RbHg$_2$F$_3$ in P4/mmm, no. 123
functional: HSE06
V/N: 22.3 Å³ per atom